DFT results

compound, case, theory, remark, result
gaseous MoCpCl(CO)2⁻, "doublet, anion of: dicarbonylchloro(cyclopentadienyl)molybdenum", ωB97X-D3(BJ), -, shortest Mo–C bond length (central atom to ligand) 1.925 angstrom; longest Mo–C distance from the central atom to a ligand 2.406 angstrom; internuclear separation R(Mo–Cl) 2.439 angstrom; C-Mo-C bond angle 78 degrees; C-Mo-Cl bond angle 100 degrees; C–Mo–Cp bond angle 125 degrees
gaseous MoCp2, name: bis(cyclopentadienyl)molybdenum, ωB97X-D3(BJ), -, shortest Mo–C bond length (central atom to ligand) 2.252 angstrom; longest Mo–C distance from the central atom to a ligand 2.335 angstrom; θ(Cp-Mo-Cp) 180 degrees
gaseous Mo(MeCp)(CO)⁺, "triplet, cation of: carbonyl(methylcyclopentadienyl)molybdenum", ωB97X-D3(BJ), -, shortest Mo–C bond length (central atom to ligand) 2.054 angstrom; longest Mo–C distance from the central atom to a ligand 2.311 angstrom; C-Mo-MeCp angle 114 degrees
gaseous MoCpBr⁻, "doublet, anion of: bromo(cyclopentadienyl)molybdenum", ωB97X-D3(BJ), -, shortest Mo–C bond length (central atom to ligand) 2.165 angstrom; longest Mo–C distance from the central atom to a ligand 2.305 angstrom; internuclear separation R(Mo–Br) 2.492 angstrom; Br–Mo–Cp bond angle 176 degrees
gaseous MoMe(CO)⁻, "quintet, anion of: carbonyl(methyl)molybdenum", ωB97X-D3(BJ), a ground state's spin is unsure, shortest Mo–C bond length (central atom to ligand) 1.988 angstrom; longest Mo–C distance from the central atom to a ligand 2.291 angstrom; C-Mo-C bond angle 175 degrees
gaseous Mo(CO)3(PF3)⁺, "doublet, cation of: tricarbonyl(trifluorophosphine)molybdenum", ωB97X-D3(BJ), -, shortest Mo–C bond length (central atom to ligand) 1.985 angstrom; longest Mo–C distance from the central atom to a ligand 2.106 angstrom; internuclear separation R(Mo–P) 2.301 angstrom; smallest carbon–molybdenum–carbon angle 84 degrees; ∠(C–Mo–C)_max 179 degrees; smallest C–Mo–P bond angle 83 degrees
gaseous MoCp(OMe)2⁺, "singlet, cation of: (cyclopentadienyl)dimethoxomolybdenum", ωB97X-D3(BJ), -, shortest Mo–C bond length (central atom to ligand) 2.257 angstrom; longest Mo–C distance from the central atom to a ligand 2.340 angstrom; Mo–O interatomic distance (central atom to ligand) 1.791 angstrom; ∠(Cp–Mo–O)_min 117 degrees; greatest angle between the Mo–Cp and Mo–O vectors 122 degrees; O-Mo-O bond angle 121 degrees
gaseous Mo(EtCp)2H2⁻, "doublet, anion of: bis(ethylcyclopentadienyl)dihydridomolybdenum", ωB97X-D3(BJ), the ion is at best metastable, shortest Mo–C bond length (central atom to ligand) 2.223 angstrom; longest Mo–C distance from the central atom to a ligand 2.690 angstrom; Mo–H interatomic distance (central atom to ligand) 1.700 angstrom; EtCp-Mo-EtCp angle 129 degrees; smallest EtCp-Mo-H angle 109 degrees; largest EtCp-Mo-H angle 111 degrees
gaseous Mo(PhEt)(CO)3, name: tricarbonyl(ethylbenzene)molybdenum, ωB97X-D3(BJ), -, shortest Mo–C bond length (central atom to ligand) 1.983 angstrom; longest Mo–C distance from the central atom to a ligand 2.341 angstrom; C-Mo-C bond angle 88 degrees; smallest C-Mo-PhEt angle 126 degrees; largest C-Mo-PhEt angle 127 degrees
gaseous Mo(allyl)(CO)⁺, "quintet, cation of: (allyl)(carbonyl)molybdenum", ωB97X-D3(BJ), a ground state's spin is unsure, shortest Mo–C bond length (central atom to ligand) 2.184 angstrom; longest Mo–C distance from the central atom to a ligand 2.324 angstrom; C-Mo-allyl angle 129 degrees
gaseous MoCp2(OH)⁺, "singlet, cation of: bis(cyclopentadienyl)(hydroxo)molybdenum", ωB97X-D3(BJ), -, shortest Mo–C bond length (central atom to ligand) 2.268 angstrom; longest Mo–C distance from the central atom to a ligand 2.331 angstrom; internuclear separation R(Mo–O) 1.883 angstrom; θ(Cp-Mo-Cp) 140 degrees; ∠(Cp–Mo–O)_min 108 degrees; greatest angle between the Mo–Cp and Mo–O vectors 113 degrees
gaseous Mo(C6H6)(CO)2⁺, "doublet, cation of: (benzene)dicarbonylmolybdenum", ωB97X-D3(BJ), -, shortest Mo–C bond length (central atom to ligand) 2.070 angstrom; longest Mo–C distance from the central atom to a ligand 2.332 angstrom; C-Mo-C bond angle 99 degrees; C-Mo-C6H6 angle 127 degrees